DFT results

Compound	Symmetry	Case	Functional	Remark	Result
N dangling bond (backed by two Si) with added F near the interface of nitrided SiO2 on Si0.75Ge0.25(110) strained to Si	-	at a depth of 0.2 Å in the Si0.75Ge0.25 from interface 2	HISS	one site in one model; the defect moves or rebonds away from this site; the site was built around H, so may be tight; a lower structure may be missing; not checked against measurements	fluorine binding energy (positive when bound, relative to the free atom) for a charge-conserving reaction at q = 0 0.95 eV; E_bind(F) (relative to the isolated atom, ε_F at the VBM of Si0.75Ge0.25, positive if exothermic) 0.54 eV; E_b vs. free F atom (E_F = E_v + E_g/2 in Si0.75Ge0.25, > 0 if bound) 0.95 eV; binding energy with respect to free atomic fluorine for a Fermi level at the Si0.75Ge0.25 conduction-band edge (positive means favourable) 0.95 eV
initially bare m-WO3(001) after substitution of 1.8 O/nm² by 2 Cl per O removed	-	periodic surface cell, 1.08 nm² in area	RPBE//r²SCAN+rVV10	-	change in the vacuum level from the unmodified surface, with potentials aligned deep in the slab 0.39 eV
zirconium silicide (ZrSi)	Cmcm	Si excess of 0.2 at.%	r²SCAN + transition-state theory with r²SCAN vibrations	this method missed its lab check on diffusion in compounds; a lower path may exist	D_0 for net transport of whole formula units (not tracer), ∥ b 0.1 cm²/s
atomic H adsorbed on Si-terminated tetragonal MoSi2(112) precovered with 2.4 (CH3)3CN per nm²	-	slab area 1.65 × 10⁻¹⁴ cm² per cell	rev-vdW-DF2	-	shortest H–Si bond length between adsorbate and surface 1.52 Å
polar orthorhombic (Pca21) ZrO2	-	clamped to the polar phase's (011) plane at -3% biaxial strain, in its own lowest orientation	GGA-PBEsol	not checked against measurements	ΔE relative to the polar Pca2_1 film 0.0 meV per formula unit
intermetallic CoAl	Pm-3m	stretched along [111] with all other stress components relaxed to a constant 2 GPa hydrostatic tension, stress and strain in excess of their hydrostatic values	r²SCAN	run without spin, though a magnetic state lies lower at the highest stress	tensile stress (true) at 15% extension 29.1 GPa; tensile stress (true) at 17.5% extension 30.5 GPa; tensile stress (true) at 20% extension 31.4 GPa; tensile stress (true) at 22.5% extension 31.9 GPa; tensile stress (true) at 25% extension 32.1 GPa; tensile stress (true) at 27.5% extension 32.1 GPa
hexagonal BN	-	vacancy–carbon defect pair (V_N–C_B), at the measured lattice, charge +1, spin 1/2, about C2v symmetry, nucleus: B with 3 N at 1.42 to 1.48 Å, 2.42 Å from the atom with the most spin, mean of 2 alike	DD-PBE0 on HSE06 geometries	-	¹¹B isotropic HFCC 26.1 MHz; ¹¹B anisotropic hyperfine constant b (A∥ = a + 2b) 3.09 MHz; ¹¹B quadrupolar coupling constant C_Q 3.64 MHz; integrated spin magnetization in the atom's Voronoi volume 0.025 electrons
Ru in place of Al at the RuAl(110) / 3C-SiC(111) (Si-terminated) coincidence interface	-	SiC strained 0.8% and -1.3% to fit a 13:20 surface-cell match at 16.1°, antisite density one per 1.64 nm²	r²SCAN	this method missed its lab check; an idealized interface, with no sites tried inside the SiC; the host has moments that may be an artifact; includes a transfer of charge that parted faces wouldn't have	antisite-induced change in W_sep per atom, Rice–Wang thermodynamic model, antisite on the SiC fracture surface (negative if embrittling) 1.82 eV; change in the work of separation per unit area, antisite atom on the SiC fracture surface 0.18 J m-2
α-quartz SiO2(10-10) with 7.6 vicinal silanols per nm²	-	Al atom (bonded to 3 C, and to O of the surface) of intact adsorbed AlMe3, surface coverage 0.76 nm⁻²	r²SCAN on r²SCAN+rVV10 geometries	-	Bader atomic charge q(Al) in the electronic ground state 2.32 e; Bader charge on core-ionised Al, counting the hole's positive charge 2.43 e; adsorbate Bader electron gain in the core-hole state (overstates charge transfer) 0.12
ordered Hf0.5Zr0.5O2	Pc	tantalum substitutional on hafnium (Ta_Hf), polar orthorhombic phase, Hf and Zr in alternate (001) planes, charge 0, spin 1/2, about C1 symmetry, nucleus: Hf with 7 O at 2.03 to 2.27 Å, 3.77 Å from the atom with the most spin	HSE	hardly checked against measurements for such a metal; the isotropic part lacks core polarization	¹⁷⁷Hf principal hyperfine coupling constant (smallest in magnitude) 1.68 MHz; ¹⁷⁷Hf A-tensor eigenvalue of intermediate magnitude 1.89 MHz; hafnium-177 hyperfine interaction tensor eigenvalue farthest from zero 2.82 MHz
near-interface H interstitial in Si2N2O/Si(001)	-	1.3 Å from interface 2 into the Si, q = +1: bonded to 2 Si, q = -1: bonded to 1 Si	HSE	one site in one model; shallow levels aren't counted	ground-state charge state in the p-type limit (E_F at the Si VBM) 1 e; equilibrium charge state at E_F = E_C in Si -1 e
uncovered (110) face of molybdenum	-	band of the rock of CH3 bonded to Al (the lower in wavenumber of 2 such; one mode per cell) at the reacting site after the step AlMe3 → AlMe2* + Me*, computational cell 1.1 nm² in area	rev-vdW-DF2	not checked against measurements; the product may have lower forms	infrared band strength per cell for out-of-plane polarisation 0.1 km/mol
amorphous 2:1:1 indium-gallium-zinc oxide	-	O atom (bonded to 4 In; 2.72 Å from the defect) at an O vacancy holding one H (charge +1; as H on metal; the missing O was bonded to 3 In; nearest metals In at 1.9 Å, In at 2.1 Å, In at 2.3 Å, In at 3.1 Å and Ga at 3.3 Å)	LAK on r²SCAN geometries	such values missed their lab check; a learned potential made the glass; the sign means little, as η is near 1	¹⁷O quadrupole coupling C_Q (eQV_zz/h) -3.15 MHz
wurtzite AlN co-doped with Ca (16.7% of cation sites) and Ti (16.7% of cation sites)	-	film orientation (0001), biaxial strain 0%, one Al32Ca8Ti8N48 SQS, switching path: uniform, via layered hexagonal	GGA-PBEsol	not checked against measurements	energy barrier for polarization reversal 289.6 meV per formula unit; energy of the switched state referenced to the as-built state, dopants staying on the same sites -4.9 meV per formula unit; half of the polarisation reversal 2P_s along the c-axis 117.7 μC/cm²
O vacancy occupied by a single H atom in amorphous Ga-Sn-Zn-O (Ga:Sn:Zn = 1:2:4)	-	site-averaged	HSE06 + transition-state theory with r²SCAN prefactors	a learned potential made the glass; not checked against measurements	log10(rate/s⁻¹) at T = 100 °C, metal-bound H hopping to another metal by the lowest-barrier path, charge +1 -7.5; log10(rate/s⁻¹) at T = 250 °C, metal-bound H hopping to another metal by the lowest-barrier path, charge +1 -1.5; log10(rate/s⁻¹) at T = 400 °C, metal-bound H hopping to another metal by the lowest-barrier path, charge +1 1.7
AlP (F-43m) with Te on 3.12% of the P sites (7.6×10²⁰ cm⁻³)	-	periodic array of neutral dopants, at the undoped r2SCAN lattice, no spin-orbit coupling	r²SCAN	the same calculation in HSE06 missed its lab check; the Fermi level is uncertain	E_F relative to the VB edge 2.240 eV
wurtzite GaN	-	zinc–indium defect pair (Zn_Ga–In_Ga), N↑ − N↓ equivalent to 1 μB at q = 0 and 0 μB at q = -1	DD-r²SCAN + one-dimensional multiphonon theory with HSE06 coupling	from an extrapolated curve; near or past the s-wave limit, so it only shows fast capture; such values missed their lab check badly, and real capture can be far faster	direct MPE hole capture cross section at room temperature (initial charge -1) 1.4e-14 cm²
baddeleyite-type HfO2	-	nickel substitutional on hafnium (Ni_Hf), orientation-averaged, defect charge -2, spin moment 2 μ_B, concentration 1·10²⁰ cm⁻³, neglecting scattering by free electrons and holes	r²SCAN + T-matrix and Boltzmann transport	this method missed its lab check on dopants that give free carriers; leaves out scattering by the defect's spin or reorientation; the host's anharmonic force constants fit less well than usual	lattice thermal conductivity at room temperature with defect scattering from the mass difference only 12.4 W/m-K
interstitial Ga near the interface of amorphous Al2O3 on amorphous InGa3Zn2O8	-	1.8 Å into the amorphous InGa3Zn2O8 from interface 1, bonded to 4 O at charge +3, bonded to 3 O + 1 Zn at charge +1	TASK	one site in one model; shallow levels aren't counted; includes a wider rearrangement of the stack; its depth differs with its charge	preferred charge state for a Fermi level at the valence band top of amorphous InGa3Zn2O8 3 e; q at E_F = E_CBM of amorphous InGa3Zn2O8 1 e
cubic diamond (C)	-	nitrogen–magnesium defect pair (N_C–Mg_C), charge 0, spin 1/2, about Cs symmetry, nucleus: C with 4 C at 1.52 to 1.55 Å, 2.3 Å from the atom with the most spin, mean of 2 alike	r²SCAN on HSE06 geometries	in a test radical the isotropic part was over 25% off the all-electron value	A_iso(¹³C) 30.9 MHz; ¹³C anisotropic hyperfine parameter b (A∥ = a + 2b) 5.39 MHz
wurtzite Al0.67Sc0.33N(0001) capacitor with short-circuited Pt(111) electrodes	-	8 cation planes thick, ordered alloy with zigzag chains of the rarer cation, fcc Pt strained to fit the film, single domain, with 1/3 O added for each outermost cation at its top interface, at the top electrode	PBEsol on r²SCAN+rVV10 geometries	the same calculation in r2SCAN+rVV10 missed its lab check; an interface reacted; includes any change in the interface's bonding	electron barrier change ΔΦ_n upon polarization switching (away from the electrode minus toward it) 0.54 eV
reaction Ru(cymene)(chd)* → Ru(cyclo[CH2CHCHCHCHCH])(cymene)* + H* on Ru(0001) precovered with 7.5 O per nm²	-	1.59 nm² cell, chd: 1,3-cyclohexadiene, cymene: p-cymene	optB88-vdW//rev-vdW-DF2	the same calculation in rev-vdW-DF2 missed its lab check on clean surfaces' barriers; includes a transfer of charge that depends on the cell, and is probably overstated	barrier height from the adsorbed reactant to the transition state 0.71 eV
the gas-phase abstraction Mo((CH3)3CN)2Cl2 + SiH3 → Mo((CH3)3CN)2Cl + SiH3Cl	-	-	PBE0-D3(BJ)//ωB97X-D3(BJ)	the same calculation in ωB97M-V missed its lab check on transition metals' reaction enthalpies	ΔH of reaction at 298 K -35.8 kJ mol⁻¹
zinc-blende BAs	-	chromium substitutional on boron (Cr_B), N↑ − N↓ equivalent to 3 μB at q = 0 and 4 μB at q = -1	HISS	such barriers missed their lab check, and real ones can be far lower	ΔE_b for e⁻ capture (Marcus), initial charge state 0 0.95 eV; E_b (Marcus), hole capture, q = -1 1.50 eV